Task: estimate the LAK on r2SCAN geometries result for the 3C polytype of SiC (F-43m) with indium substituting for 3.12% of the carbon at a dopant density of 1.5×10²¹ cm⁻³ (periodic neutral impurities, r2SCAN lattice of the undoped host, spin-orbit coupling neglected) (remark: not checked against measurements).
Answer: calculated mean energy of the majority-spin In p level in the gap (above the valence band edge) 1.59 eV, calculated bottom of the majority-spin In p level in the gap (above the valence band edge) 1.24 eV, calculated top of the majority-spin In p level in the gap (above the valence band edge) 1.87 eV, occupation of the in-gap majority-spin In p state 100 % and share on In of the majority-spin In p level in the gap 32 %

Q: What does LAK on r2SCAN geometries give for 3C-SiC (F-43m) with In on 0.926% of the C sites (4.5×10²⁰ cm⁻³) (periodic array of neutral dopants, at the undoped r2SCAN lattice, no spin-orbit coupling) (remark: not checked against measurements)?
A: The calculated mean energy of the majority-spin In p level in the gap (above the valence band edge) is 1.31 eV, the calculated bottom of the majority-spin In p level in the gap (above the valence band edge) is 1.26 eV, the calculated top of the majority-spin In p level in the gap (above the valence band edge) is 1.36 eV, the occupation of the in-gap majority-spin In p state is 100 % and the share on In of the majority-spin In p level in the gap is 31 %.

Task: estimate the r2SCAN result for P63mc 4H-SiC with 2.08% In occupancy of the C sublattice (1.0×10²¹ cm⁻³) (ordered array of neutral impurities on hexagonal (h) sites, 4 nearest-neighbor Si, pure host's r2SCAN lattice, local symmetry 3m, spin-orbit coupling neglected) (remark: not checked against measurements; another form is close in energy, and other methods may prefer it).
Answer: calculated mean energy of the majority-spin In p level in the gap (above the valence band edge) 1.28 eV, calculated bottom of the majority-spin In p level in the gap (above the valence band edge) 1.15 eV, calculated top of the majority-spin In p level in the gap (above the valence band edge) 1.41 eV, occupation of the in-gap majority-spin In p state 100 % and share on In of the majority-spin In p level in the gap 31 %